Calculated properties

Y2Rh2In [Immm], (010) surface, 11.6 Å film; GGA-PBEsol; E_vac − E_F: 3.78 eV
SrZn11 [I41/amd], Au substituting for Zn (site 1 of 3), 1 in 22; HSE; substitution energy: -0.65 eV
Pb4CdSe2Te3 [Cm], neutral Te-on-Pb antisite (site 1 of 4), 30-atom cell; HSE; theoretical width of the largest electronic gap close to E_F: 0.861 eV; theoretical ε(lowest unoccupied) − ε(highest occupied): 0.861 eV
KRuPb2O6 [P21/c], (010) surface, 12.5 Å film; GGA-PBEsol; E_vac − E_F: 4.96 eV
MoRuNi, (010) film, about 8 Å thick (on the ordered crystal's own axes); LDA; E_vac − E_F: 4.81 eV
Cd2SSe [Pmmn], (100) surface, 3.9 Å film; GGA-PBEsol; theoretical minimum direct band gap: 0.985 eV
NiSi2 [Fm-3m], neutral Si vacancy, 24-atom cell; WC; density of states N(E) averaged over approximately E_F ± 0.4 eV: 0.285 states/eV per atom
PdNiZn5 [P4/mmm], Pt substituting for Ni, 1 in 4; GGA-PBEsol; unit-cell edge length a: 4.188 Å; unit cell dimension c: 5.717 Å; average bond length at the dopant site (8 nearest neighbors): 2.525 Å; volumetric strain based on volume per atom: 2.493 %
LiBa2AgP2 [P-6m2], palladium-on-lithium substitution, 1 in 4; r2SCAN+rVV10; substitution energy: 0.59 eV
Ti2PS2 [R-3m], V substituting for Ti, 1 in 14; HSE06+D3(BJ) (remark: doubtful: it includes the strain energy of another functional's geometry); substitution energy: 0.91 eV
LaCoAl6 [P4/mmm], gallium-on-aluminum substitution (5-fold site), 1 in 24; SCAN+rVV10; density of states N(E) averaged over approximately E_F ± 0.4 eV: 0.362 states/eV per atom
ordered Mg0.5Zn1.5Ga [Immm], calcium-on-magnesium substitution, 1 in 6; HSE; substitution energy: -0.96 eV